PdZr15O32 (P1, triclinic), (210) surface plane
functional: DFT-r2SCAN
surface energy per unit area: 1.25 J/m^2

Al10Si2O19 (Pm, monoclinic)
functional: DFT-r2SCAN
D_calc: 3.02 g/cm3
energy above the lowest-energy combination of other phases: 75 meV atom⁻¹
cohesive energy: 6.38 eV per atom
observed: Al5SiO9.5 (alloy, mullite, Pbam): density 3.1 g/cm³ (single crystal, 298 K)

Ta4C2N (R-3m, rhombohedral)
functional: DFT-r2SCAN
D_calc: 14.80 g/cm3
energy above the lowest-energy combination of other phases: 79 meV atom⁻¹
cohesive energy: 8.22 eV per atom
density of states at the Fermi level: 0.29 per eV per atom

YSc2N3 (P-3m1)
functional: HSE06 (on a learned potential's structures, which DFT didn't relax again where its forces were small, with any size correction from that potential's own relaxations, and in HSE06's lattice)
remark: here with no correction for the supercell's size
Em (Cu_i, lowest-barrier path, HSE06): 0.708 eV

GdSn2 (Cmcm, orthorhombic), (131) surface plane
functional: DFT-r2SCAN
remark: on (131), N next to Gd, H to Gd and Sn
dissociation barrier of adsorbed NH3 (r2SCAN): 1.12 eV
dissociative adsorption barrier of gas-phase NH3 (r2SCAN): 0.03 eV
NH3 dissociated-state energy with the fragments next to each other (r2SCAN meta-GGA): -0.84 eV
energy of the NH3 dissociation transition state with the r2SCAN functional: 0.034 eV

Nb7Fe6 mu phase, (0001) surface plane
functional: DFT-r2SCAN
non-dissociative H2O adsorption energy with the r2SCAN functional: -0.84 eV

Sc4ZrO (R-3m, rhombohedral)
functional: DFT-r2SCAN
average surface energy γ_avg of the Wulff particle: 1.31 J/m^2
area fraction of the dominant facet family in the Wulff shape: 35 %
flatness of the equilibrium crystal habit: 1.001
elongation of the equilibrium crystal habit: 1
ECS sphericity: 0.94
formation energy of a 5-nanometer particle: -0.832 eV per atom

W2BeB (Amm2), (102) surface
functional: DFT-r2SCAN
surface energy per unit area: 3.54 J/m^2

TaBe (Cmcm, orthorhombic), (041) surface plane
functional: DFT-r2SCAN
surface energy per unit area: 3.16 J/m^2

U3Fe4Ge4 (Immm, orthorhombic)
functional: DFT-r2SCAN
atomic volume: 17.7 Å³/atom

Ba3NiRuIrO9 (P-3m1, trigonal)
functional: DFT-r2SCAN
elongation of the equilibrium crystal habit: 1.06
flatness of the equilibrium crystal habit: 1
area fraction of the dominant facet family in the Wulff shape: 27 %
average surface energy γ_avg of the Wulff particle: 0.891 J/m^2
formation energy of a 5-nanometer particle: -1.880 eV per atom
ECS sphericity: 0.94

Zr3Nb2Ge3 (P6_3/mcm, hexagonal), (0001) surface plane
functional: DFT-r2SCAN
work function: 3.50 eV

ScTaN2 (P6_3/mmc, hexagonal)
functional: DFT-r2SCAN
lowest energy change on exchanging the positions of two dissimilar atoms: 2.12 eV

La4O4S3 (Amm2, orthorhombic)
functional: r2SCAN+rVV10
bulk modulus B: 89 GPa

Ag16Cu8RuO4(PO4)7 (P1, triclinic)
functional: DFT-r2SCAN
atomic volume: 12.8 Å³/atom

SrZrSiO5 (C2/c, monoclinic)
functional: r2SCAN+rVV10
bulk modulus B: 121 GPa

BaO3 (Aea2), (010) surface
functional: band alignment in G0W0 (on r2SCAN's bands)
remark: about 0.9 eV less on a face of like energy
IP (G0W0, most stable surface): 6.57 eV
depth of the G0W0 quasiparticle conduction band edge below the vacuum level: 0.85 eV

Hf15Ti16FeAl16 (P-3m1, trigonal), nonmagnetic calculation
functional: DFT-r2SCAN
formation enthalpy: -0.31 eV per atom

Zr2AgCd (P4/mmm, tetragonal)
functional: r2SCAN, with faces that a learned potential relaxed and DFT didn't
energy of formation of a 5 nm nanocrystal based on surface slabs optimised with an ML potential instead of DFT: 0.220 eV per atom

NbNi5Cu2 (I4/mmm, tetragonal)
functional: DFT-r2SCAN
modulus of rigidity (G): 85 GPa
Young's modulus of elasticity: 225 GPa

Ca7ZnTa32O88 (P312, trigonal), nonmagnetic calculation
functional: DFT-r2SCAN
atomic volume: 12.8 Å³/atom

TiNb4Mo3 (Pmmm)
functional: revTPSS
atomic volume: 16.6 Å³/atom

Na4Ti5O12 (P-3)
functional: DFT-HSE06
theoretical minimum direct energy gap: 4.26 eV

Y12Al3O5 (Ia-3d, cubic)
functional: DFT-r2SCAN
bulk modulus B: 72 GPa